Simulation summary

optB88-vdW//rev-vdW-DF2 gives molybdenum(III) fluoride (No. 167) (remark: not checked against measurements; has imaginary modes; open d shells are described poorly without a U) a formation energy of -2.40 eV/atom.

rev-vdW-DF2 predicts that titanium(IV) fluoride (No. 62) (remark: not checked against measurements; has imaginary modes) has a formation energy of -3.45 eV/atom. In the lab, it shows a formation enthalpy of -1649.3 kJ/mol (298.15 K).

rev-vdW-DF2 gives CsCl-type ScAl a formation energy of -0.47 eV/atom.

RPBE//rev-vdW-DF2 predicts that CoP3 (Im-3) (remark: not checked against measurements) has a formation energy (from solid Co and black phosphorus) of -0.50 eV/atom.

RPBE//rev-vdW-DF2 predicts that heptascandium decachloride (No. 12) (remark: not checked against measurements; has imaginary modes; open d shells are described poorly without a U) has a formation energy of -1.64 eV/atom.

RPBE//rev-vdW-DF2 gives V3B2 (No. 127) (remark: not checked against measurements) a formation energy of -0.72 eV/atom. In experiments on it, the formation enthalpy is -303.76 kJ/mol (298 K).

RPBE//rev-vdW-DF2 predicts that L12 NbZn3 (Pm-3m) (remark: not checked against measurements) has a formation energy of -0.15 eV/atom.

r²SCAN+rVV10 on rescaled r²SCAN geometries gives Mo2C (Pbcn) a formation energy of -0.17 eV/atom. In experiments on it, the formation enthalpy is -52.3 kJ/mol (orthorhombic, 298 K).

rev-vdW-DF2 gives molybdenum(V) fluoride (No. 12) (remark: not checked against measurements; has imaginary modes; open d shells are described poorly without a U) a formation energy of -2.53 eV/atom. In experiments on MoF5 (C2/m), the formation enthalpy is -1387.4 kJ/mol (monoclinic, 298 K).

RPBE//rev-vdW-DF2 predicts that Hf4Al3 (P6/mmm) has a formation energy of -0.39 eV/atom.

optB88-vdW//rev-vdW-DF2 predicts that molybdenum(IV) bromide (No. 12) (remark: not checked against measurements; open d shells are described poorly without a U) has a formation energy (from solid Mo and Br₂ gas) of -0.85 eV/atom.

RPBE on r²SCAN geometries gives pentatitanium trisilicide (No. 193) a formation energy of -0.75 eV/atom. In experiments on it, the formation enthalpy is -580 kJ/mol (298 K).